Compound  Space group  System  measured  Functional  Remark  Result
WC-type MoC(30-31)  -  -  -  r2SCAN  -  surface energy γ 3.48 J m-2
Ca2Pb3O8  C2/m  -  -  r2SCAN  -  ρ_calc 6.54 g/cm³; signed distance to the hull of all other phases (positive above) 119 meV/atom; cohesive energy 4.33 eV/atom
TiNb5SnTe  Fmmm  -  -  r²SCAN+rVV10  with spin-orbit coupling  signed distance to the hull of all other phases (positive above) 41 meV/atom
δ-Ni₂Si  -  -  -  r2SCAN  -  intermediate-to-maximum principal plasma frequency ratio 0.97; solar-weighted absorptance of a planar surface 44 %; T_vis (daylight, 10 nm thick film) 28 %; localised surface plasmon Q factor (−ε1/ε2) for 532 nm light 0.07; reflectance at 532 nm 50 %; reflectance difference between polarizations at 532 nm 6 points
Rb₃O(20-21)  P6₃/mcm, No. 193  -  -  r²SCAN+rVV10  -  surface energy γ 0.16 J m-2
RhPS  Pca2₁, No. 29  -  -  HSE06, on the structure from r²SCAN+rVV10, of the electrons alone, at long wavelengths  -  optical birefringence from the HSE06 hybrid functional 0.031; refractive index n (HSE06) 3.666
Ba2ZrSbO6  R3  -  -  r2SCAN  -  ρ_calc 6.40 g/cm³; signed distance to the hull of all other phases (positive above) 51 meV/atom; cohesive energy 5.83 eV/atom
pyrite-type PtSb₂  Pa-3, No. 205  -  density = 10.964 g/cm³ (300 K)  r²SCAN+rVV10  -  ρ_calc 10.71 g/cm³; signed distance to the hull of all other phases (positive above) -199 meV/atom; cohesive energy 4.43 eV/atom; DOS at EF 0.04 per eV per atom
ZnB₄Se₃  P-43m, No. 215  -  -  DD-r²SCANH with spin-orbit coupling  -  calculated band gap 0.27 eV
Ag₂MgSnTe₄  I-4, No. 82  temperature: 300  -  r2SCAN  -  lattice contribution to the c-axis thermal conductivity at 300 K from Boltzmann transport theory at the r2SCAN level 1.37 W/(m·K)
AlB2-type ZrB₂  -  -  -  Meep, on r²SCAN  -  ER of the wire-grid polarizer (WGP) at 248 nm 30.6 dB; wire-grid polarizer transmittance at 248 nm 44 %
Sc2SbO2  I4/mmm  (101) surface  -  r2SCAN  -  electron work function 4.19 eV
Mg₄B₂O₃  P-3m1, No. 164  -  -  r2SCAN  -  bulk modulus 159 GPa
CaIn₂O₄  Fd-3m, No. 227  -  -  Boltzmann equation in r²SCAN  -  fractional contribution of intermode tunnelling to κph at T = 300 K from the phonon Boltzmann equation in r2SCAN 4.00 %; lattice thermal conductivity anisotropy ratio κ_max/κ_min at 300 K (BTE, r2SCAN) 1.00; smallest principal value of the lattice thermal conductivity tensor at 300 K from the Boltzmann transport equation with r²SCAN 14.69 W/(m·K); mode-averaged phonon linewidth normalized by frequency at 300 K with the r2SCAN meta-GGA 1.6 %; isotropic average of the lattice thermal conductivity at 300 K at the r2SCAN level 14.69 W/(m·K)
Cs₄HgCdSn₂(111)  P-1, No. 2  -  -  r²SCAN+rVV10  -  surface energy γ 0.31 J m-2
CuBe₂GaTe₄  I-4, No. 82  -  -  r2SCAN  -  modulus of elasticity in shear 35 GPa; Young's modulus 87 GPa